Simulation summary

Calculations on an O$_{S}$ center in Li$_{2}$CuAsS$_{4}$ (space group #121) (1 out of 20) with LDA+U yield a computed largest E$_{g}$ near the Fermi energy of 1.247 eV and a computed energy gap between occupied and unoccupied states of 1.247 eV. Calculations on Cu$_{2}$SiSe$_{3}$ (space group #9) with HSE06 yield a computed bandgap of 1.43 eV.